{"compound": "film of zinc monoantimonide (100) on bismuth oxide (101̄)", "method": "r2SCAN+rVV10 with HSE06 band edges", "valence band lineup (film measured from the substrate) [eV]": 1.74}
{"compound": "In₀.₅₆₂₅Al₀.₄₃₇₅As₀.₁₂₅P₀.₈₇₅/gallium arsenide heterojunction, pseudomorphic on GaAs(001)", "method": "HSE06+SOC", "conduction band lineup (second layer measured from the first layer) [eV]": -0.263, "valence band lineup (first layer measured from the second layer) [eV]": -0.557, "calculated band gap of the first layer [eV]": 2.124, "calculated band gap of the second layer [eV]": 1.304}
{"compound": "crystalline yttrium/hafnium silicate interface, with 4.5 O/nm² at the interface", "method": "r2SCAN", "remark": "a learned potential made the glass", "work function of the separated electrode [eV]": 3.083, "rigid work of separation [J m-2]": 3.666}
{"compound": "strontium(111)/matlockite-type lanthanum oxychloride (001)", "method": "r2SCAN+rVV10 with HSE06 band edges", "n-type Schottky barrier height [eV]": 0.53}